Q: What does revPBE give for α-Li3N (-0.5% equibiaxial strain in (0001))?
A: The calculated lowest direct bandgap is 1.310 eV.

Q: What does r2SCAN give for La4MgOS6 in P63mc, no. 186 (under uniaxial strain of +2% in the [0001] direction) (remark: doubtful)?
A: The conduction-band effective mass is 1.97 m0.

Task: estimate the PBEsol result for chalcopyrite BeSiN2 in I-42d (+0.8% uniaxial strain along [001]).
Answer: lowest ω_opt(Γ) (< 0 if imaginary) 431.4 cm-1, average ε∞ 4.620, n_avg (long-wavelength limit, mean over directions) 2.149 and extraordinary minus ordinary refractive index 0.013

Q: What does PET-OMAD-S (machine-learned potential) give for HfZrO4 in P-4m2 (-1.6% biaxial strain in the (110) plane)?
A: The volume is 10.7 A^3/atom.

Q: What does HSE06 give for a sheet of GaTe (+3% uniaxial strain in its plane, at right angles to a shortest lattice vector, other dimensions held)?
A: The calculated VBM–CBM gap is 2.07 eV.

Q: What does r2SCAN give for SrTiO3 in Amm2, no. 38 (under an applied pressure of 1.5 GPa)?
A: The calculated lowest direct bandgap is 2.825 eV.
Measurements on SrTiO3 (cubic perovskite, Pm-3m) at ambient pressure find a smallest direct gap of 3.75 eV.

Task: estimate the PBEsol result for InGaAl2S6 in Pm, no. 6.
Answer: calculated lowest direct bandgap 1.407 eV

Q: What does PBEsol give for InGa3P4 in R3m (+1.6% biaxial strain in the (11-20) plane)?
A: The volume is 21.9 A^3/atom.